Q: What does r²SCAN give for the (110) surface of Sc4ZrZn (P4/mmm) (4.5 Å film)?
A: The specific surface energy is 1.21 J/m^2.

Task: estimate the PBEsol result for the (100) surface of GeO2 (Pnma) (9.7 Å film).
Answer: specific surface energy 1.15 J/m^2

Task: estimate the PBEsol result for VPt3Zn2(110) surface (P4/mmm, no. 123) (t_film = 7.8 Å).
Answer: specific surface energy 2.26 J/m^2

Task: estimate the HSE06 result for HfTaNb2C4(11-20) surface (R3m, no. 160) (t_film = 7.9 Å) (remark: doubtful: it includes the strain energy of another functional's geometry).
Answer: specific surface energy 3.53 J/m^2

Q: What does r²SCAN give for PtPdNi2(11-20) surface (R3m, no. 160) (t_film = 4.0 Å)?
A: The specific surface energy is 1.99 J/m^2.

Q: What does SevenNet-0 (machine-learned potential) give for the (11-20) surface of SrPbSe2 (R-3m) (6.5 Å film)?
A: The specific surface energy is 0.55 J/m^2.

Task: estimate the SG4 result for Sc2MoGa5(100) surface (I4mm, no. 107) (t_film = 15.3 Å) (remark: doubtful: it includes the strain energy of another functional's geometry).
Answer: specific surface energy 1.53 J/m^2

Q: What does MS0 give for Zr4N5(100) surface (I4/m, no. 87) (t_film = 14.4 Å) (remark: doubtful: it includes the strain energy of another functional's geometry)?
A: The specific surface energy is 1.31 J/m^2.

Task: estimate the LAK result for Na2PdH4(101) surface (I4/mmm, no. 139) (t_film = 12.3 Å) (remark: doubtful: it includes the strain energy of another functional's geometry).
Answer: specific surface energy 0.23 J/m^2

Q: What does TPSS give for ordered AlP0.2As0.2Sb0.6(11-20) surface (R3m, no. 160) (t_film = 8.4 Å) (remark: doubtful: it includes the strain energy of another functional's geometry)?
A: The specific surface energy is 0.52 J/m^2.

Q: What does PET-MAD-S 1.6 (machine-learned potential) give for CsGeBiBr6(11-20) surface (P312, no. 149) (t_film = 3.6 Å)?
A: The specific surface energy is 0.15 J/m^2.

Task: estimate the HSE06 result for the (010) surface of CuZn3Ga (Cmcm) (23.0 Å film) (remark: doubtful: it includes the strain energy of another functional's geometry).
Answer: specific surface energy 0.98 J/m^2

Q: What does r2SCAN+D3(BJ)-ATM+SOC give for ordered Ta0.8Nb0.2Mo(110) surface (P4/mmm, no. 123) (t_film = 4.5 Å) (remark: doubtful: it includes the strain energy of another functional's geometry)?
A: The specific surface energy is 3.17 J/m^2.

Q: What does r²SCAN give for Ta8Ru(100) surface (I4/mmm, no. 139) (t_film = 9.7 Å)?
A: The specific surface energy is 3.09 J/m^2.

Task: estimate the HSE06 result for the (010) surface of Ni5Ge (Cmmm) (20.7 Å film) (remark: doubtful: it includes the strain energy of another functional's geometry).
Answer: specific surface energy 2.03 J/m^2

Q: What does PBEsol give for Hf2Ni3CuAl2(11-20) surface (P3m1, no. 156) (t_film = 10.2 Å)?
A: The specific surface energy is 2.28 J/m^2.

Task: estimate the r²SCAN result for the (11-20) surface of Sr2NiCuP2 (P-6m2) (9.9 Å film).
Answer: specific surface energy 1.07 J/m^2

Q: What does r2SCAN+SOC give for the (010) surface of In5P2Sb3 (Immm) (11.5 Å film) (remark: doubtful: it includes the strain energy of another functional's geometry)?
A: The specific surface energy is 0.24 J/m^2.

Q: What does PET-OMAD-S (machine-learned potential) give for Sr2CuSi(11-20) surface (R3m, no. 160) (t_film = 10.4 Å)?
A: The specific surface energy is 0.68 J/m^2.

Task: estimate the MACE-MPA-0 (machine-learned potential) result for the (100) surface of FePt2Ga (I4/mmm) (3.9 Å film).
Answer: specific surface energy 1.53 J/m^2

Q: What does LDA give for Rb2YScS4(11-20) surface (P-3m1, no. 164) (t_film = 3.9 Å) (remark: doubtful: it includes the strain energy of another functional's geometry)?
A: The specific surface energy is 0.53 J/m^2.

Task: estimate the PET-OMat-S (machine-learned potential) result for CoAuSn4(101) surface (P4/mmm, no. 123) (t_film = 11.1 Å).
Answer: specific surface energy 0.40 J/m^2

Q: What does LDA give for SrCaZnAs2(110) surface (Cmc2_1, no. 36) (t_film = 8.2 Å) (remark: doubtful: it includes the strain energy of another functional's geometry)?
A: The specific surface energy is 1.04 J/m^2.

Task: estimate the MS-PBEl result for CsScCdCl6(11-20) surface (P312, no. 149) (t_film = 13.3 Å) (remark: doubtful: it includes the strain energy of another functional's geometry).
Answer: specific surface energy 0.11 J/m^2

Q: What does MEAM (force field) give for MoPd3(10-10) surface (R-3m, no. 166) (t_film = 7.9 Å)?
A: The specific surface energy is 1.93 J/m^2.

Q: What does HSE06 give for the (110) surface of LaRhP (I41md) (7.2 Å film) (remark: doubtful: it includes the strain energy of another functional's geometry)?
A: The specific surface energy is 1.12 J/m^2.

Task: estimate the r²SCAN result for the (100) surface of FrLiZnPo2 (I-4m2) (4.6 Å film).
Answer: specific surface energy 0.23 J/m^2

Task: estimate the HSE06 result for CaPdPtGe2(100) surface (P4/nmm, no. 129) (t_film = 4.3 Å) (remark: doubtful: it includes the strain energy of another functional's geometry).
Answer: specific surface energy 0.98 J/m^2

Task: estimate the PBEsol result for HfNbMn2(110) surface (P4/mmm, no. 123) (t_film = 8.7 Å).
Answer: specific surface energy 2.60 J/m^2

Task: estimate the MS0 result for ZrAsS(100) surface (Immm, no. 71) (t_film = 7.2 Å) (remark: doubtful: it includes the strain energy of another functional's geometry).
Answer: specific surface energy 1.25 J/m^2

Task: estimate the BLYP result for the (100) surface of PdCu3 (I4/mmm) (7.4 Å film) (remark: doubtful: it includes the strain energy of another functional's geometry).
Answer: specific surface energy 1.13 J/m^2

Q: What does AM05 give for NiAu4Cu5(110) surface (P4/mmm, no. 123) (t_film = 6.2 Å) (remark: doubtful: it includes the strain energy of another functional's geometry)?
A: The specific surface energy is 1.76 J/m^2.